At the PET-OMat-S (machine-learned potential) level, VCrAs₂ in P3̄m1 shows a GH of 57.71 GPa, a Young's modulus (Voigt–Reuss–Hill average) of 137.6 GPa, a C11 of 105.6 GPa, a C12 of 21.22 GPa, a C13 of 105.1 GPa and a C33 of 249.7 GPa.
According to DFT-PBE, MnNdNa₂P₂ in C2/c has a formation energy of -0.5 eV/atom.
According to PET-OMat-S (machine-learned potential), Sc4InAl3N8 in C2/m (+1% uniaxial strain along [100]) has a V/N of 11 Å3/atom.
At the optB86b-vdW level, ZrBa₂GeO₆ in Amm2 shows a direction-averaged hole mass mh (harmonic mean) of 1.489 m0.
At the DFT-PBE level, Ti₃PbSr₂O₉ in P4/mmm (-1% biaxial strain in the (001) plane) shows a calculated band-gap energy of 1.8 eV.
At the DFT (LDA) level, Ge₃Sn₈C₃ in Cm shows a calculated band-gap energy of 0.0 eV.
According to DFT-PBEsol, InBPSb in R3m has a formation energy of 0.1 eV/atom.
According to DFT-PBE, Al₂NP in P3m1 (+1% biaxial strain in the (11-20) plane) has a strain along the (112̄0) plane normal of -0.828 %.